{"compound": "epsilon-Cu3Sn", "space_group": "Pmmn, #59", "method": "r2SCAN meta-GGA", "average DOS within approximately ±0.2 eV of the Fermi level [states/eV per atom]": 0.256}